Calculated properties

TaIrCo4 [F-43m], -1.5% biaxial strain in the (001) plane by LDA → magnetic moment 0.51 Bohr magnetons per atom
L21 InMnPd₂, (001)-plane biaxial strain: +3% by r²SCAN → magnetic moment 1.13 Bohr magnetons per atom
AuCu3-type In₃U by rVV10 (remark: not the ground state) → magnetic moment 0.67 Bohr magnetons per atom
CaMnO₈STe [P3m1, No. 156], lattice parameters set to CaMgTeSO₈ values by PBEsol → magnetic moment 0.42 Bohr magnetons per atom